Task: estimate the MACE-MPA-0 (machine-learned potential) result for YCa2S3 (P-3m1, trigonal).
Answer: bulk modulus 66 GPa

Task: estimate the DFT (PBEsol) result for Al3Cu4Ta (P4/mmm, tetragonal).
Answer: bulk modulus 151 GPa